DFT results

polar orthorhombic (Pca21) Hf0.5Zr0.5O2 with Ca on 6.25% of the cation sites and Nb on 12.5% of the cation sites, stress-free, one quasi-random Hf13Zr13Nb4Ca2O64 cell, uniform polarization reversal with oxygen crossing the cation planes, through Pbcm by HSE06 on r2SCAN+rVV10 geometries -> calculated band gap (at the transition state) 4.24 eV
hfac* → CF<sub>2</sub>C(O)CHC(CF<sub>3</sub>)O* + F* on the Cu(111) surface, hfac: hexafluoroacetylacetonate by r2SCAN+rVV10//rev-vdW-DF2 (remark: not checked against measurements) -> reaction energy (each species adsorbed separately) -0.16 eV
a-In-Zn-O (cation ratio In:Zn = 1:1), H atom (of a hydroxyl; nearest O at 1.065 and 1.36 Å; its O has In at 2.15 Å (which has 6 O), In at 2.24 Å (5 O), In at 2.36 Å (6 O)) at interstitial H (charge +1; as a hydroxyl; nearest metals In at 2.6 Å, In at 2.6 Å, In at 2.7 Å, In at 2.8 Å and In at 2.8 Å) by LAK on r2SCAN geometries (remark: such values missed their lab check, which had only other elements; a learned potential made the glass; includes a lasting rearrangement of the glass) -> quadrupole coupling C_Q of ²H 0.081 MHz, field-gradient asymmetry η 0.03
clean Rh(111) surface, N atom (bonded to 2 C and Hf, and to Rh of the surface; one of 3 alike) of intact adsorbed Hf(NMe2)4, at a coverage of 1.01/nm² by RPBE ΔSCF on r2SCAN+rVV10 geometries (remark: not checked against measurements) -> core-level N 1s binding-energy shift (relative to N bonded to 2 C and Hf in gaseous Hf(NMe2)4, after adding the adsorbate-free surface's work function) 0.63 eV
Sn interstitial in a-SiO<sub>2</sub>, +1 charge state, Fermi level at the middle of the gap, averaged over supercells using the most stable site in each by HSE06 on r2SCAN geometries (remark: not checked against measurements; a learned potential made the glass) -> solution energy (against a free Sn atom) -1.07 eV
the reaction Mo(CH3)Cl* → MoCl* + CH3* on Mo(321) by RPBE//rev-vdW-DF2 (remark: this method puts whole depositions too far uphill) -> reaction energy (each species adsorbed separately) -0.53 eV
LuRu<sub>3</sub>B<sub>2</sub> [P6/mmm, No. 191], r²SCAN geometry by r2SCAN with spin–orbit coupling + Boltzmann transport with a constant mean free path (remark: not checked against measurements) -> transverse orbital magnetoresistance Δρ/ρ (averaged over three axes, with field times mean free path at 100 T nm) 1.5 %, transverse orbital magnetoresistance Δρ/ρ (averaged over three axes, with field times mean free path at 1000 T nm) 37 %, longitudinal orbital magnetoresistance Δρ/ρ (averaged over three axes, with field times mean free path at 100 T nm) 0.73 %, longitudinal orbital magnetoresistance Δρ/ρ (averaged over three axes, with field times mean free path at 1000 T nm) 15 %
In-Ga-Zn oxide (amorphous, 5:1:3 metal atomic ratio), Zn atom (bonded to 4 O at 1.93 to 2.04 Å) (the higher in coupling of 2 such), quenched sample no. 3, free of defects by DFT-r2SCAN (remark: such values missed their lab check; a learned potential made the glass) -> quadrupole coupling C_Q of ⁶⁷Zn 20.3 MHz, field-gradient asymmetry η 0.33
pre-reactive complex for the protonolysis reaction Ga(CH<sub>3</sub>)<sub>3</sub> + N<sub>2</sub>H<sub>4</sub> → Ga(NH<sub>2</sub>NH)(CH<sub>3</sub>)<sub>2</sub> + CH<sub>4</sub> in the gas phase, total electron spin 0 by ωB97X-D3(BJ) -> Ga-C distance (bond that the reaction breaks) 2.00 Å, Ga-C Mayer bond order (bond that the reaction breaks) 0.99, H-N distance (bond that the reaction breaks) 1.01 Å, H-N Mayer bond order (bond that the reaction breaks) 0.98, Ga-N distance (bond that the reaction forms) 2.18 Å, Ga-N Mayer bond order (bond that the reaction forms) 0.37
adsorbate-free W(110) against non-crystalline Si<sub>3</sub>N<sub>4</sub> with 4.3 NH<sub>2</sub> and 4.3 NH per square nanometre, initial uptake of tricarbonyl(cycloheptatriene)molybdenum after the inhibitor acetylacetone (enol) (100 Pa; a layer with a one-molecule gap in each cell wherever it stays), precursor partial pressure 10 Pa by transition-state theory on optB88-vdW//r2SCAN+rVV10 (no better than guessing on published processes) (remark: r2SCAN+rVV10 missed its lab check on sticking probabilities; first steps on ideal surfaces, not a film's selectivity; one patch of a glass that a learned potential made; the slab has a lower form; this approach missed its lab check on selectivity; uptake on W(110) may be too high) -> log10 of the uptake rate on W(110) over that on Si3N4 (150 °C) 12.0, log10 of the uptake rate on W(110) over that on Si3N4 (250 °C) 10.6, log10 of the uptake rate on W(110) over that on Si3N4 (350 °C) 9.6
surface reaction CH<sub>3</sub>CH<sub>2</sub>CH<sub>2</sub>CH(a) → CH<sub>3</sub>CH<sub>2</sub>CH<sub>2</sub>C(a) + H(a) on the Si termination of HfSi(210) (unit cell axes b < c < a) by r2SCAN+rVV10//rev-vdW-DF2 (remark: not checked against measurements) -> reaction energy (each species adsorbed separately) 0.44 eV
amorphous HfO<sub>2</sub> surface with an OH density of 6.7 nm⁻², reaction O-[C5H13O2Si]* + Hf(NEtMe)4 → O-Hf(NEtMe)3* + [C5H13O2Si]NEtMe* (Hf(NEtMe)4 = tetrakis(ethylmethylamido)hafnium) at a full inhibitor layer of trimethoxy(propyl)silane (bound by Si(nPr)(OMe)3 + H* → SiC5H13O2* + CH4O; 2.5 per nm²), less one molecule per cell,, lateral cell area 1.19 nm², under 10 Pa of gas by transition-state theory on r2SCAN+rVV10 (remark: not checked against measurements; an unconfirmed saddle; crowded by its periodic images; one patch of a glass that a learned potential made; with estimated vibrations) -> log10 of the prefactor of the reaction from the adsorbed state in s⁻¹ (250 °C) 10.1, log10 of the rate constant of the reaction from the adsorbed state in s⁻¹ (250 °C) -6.9
the gas-phase dissociative ionization e⁻ + InMe(OMe)2 → InMe(OMe)⁺ + OCH3 + 2 e⁻ by B2GP-PLYP-D3(BJ)//ωB97X-D3(BJ) (remark: not checked against measurements) -> thermochemical threshold energy at 0 K 9.62 eV
wet-etch step in which aqueous HF<sub>2</sub>⁻ and NH<sub>4</sub>⁺ together break the Si-O bond of the SiO<sub>2</sub> model Si(OSiH<sub>3</sub>)(OH)<sub>2</sub>-OSiH<sub>3</sub>, 3 more waters included explicitly, 1 mol dm⁻³ etchant with its components already associated, proceeds associatively by LC-ωPBE-D3(BJ)/SMD//B3LYP-D4 (remark: this method missed its lab check) -> Gibbs energy of the reactant complex relative to the separated reactants (25 °C) 15.4 kJ/mol, Gibbs energy of the first transition state relative to the separated reactants (Si-F forms, 25 °C) 60.1 kJ/mol, Gibbs energy of the first intermediate relative to the separated reactants (adduct, 25 °C) 34.2 kJ/mol, Gibbs energy of the second intermediate relative to the separated reactants (adduct, 25 °C) 42.1 kJ/mol, Gibbs energy of the product complex relative to the separated reactants (25 °C) 24.0 kJ/mol
YAl [Pm-3m, No. 221], r²SCAN geometry by r2SCAN with spin–orbit coupling + Boltzmann transport with a constant mean free path (remark: not checked against measurements) -> transverse orbital magnetoresistance Δρ/ρ (averaged over three axes, with field times mean free path at 100 T nm) 0.66 %, transverse orbital magnetoresistance Δρ/ρ (averaged over three axes, with field times mean free path at 1000 T nm) 39 %, longitudinal orbital magnetoresistance Δρ/ρ (averaged over three axes, with field times mean free path at 100 T nm) 0.070 %, longitudinal orbital magnetoresistance Δρ/ρ (averaged over three axes, with field times mean free path at 1000 T nm) 1.1 %
bare (10-10) surface of wurtzite ZnO, reaction ZnCl2(NH3)2* + 2 H* (on O) → Zn vacancy holding 2 H + ZnCl2(NH3)2(g) at a top Zn atom (originally bonded to 3 O), 1.34 nm^2 surface supercell by r2SCAN+rVV10 (remark: not checked against measurements; a state may be metastable) -> desorption energy of the etch product 3.72 eV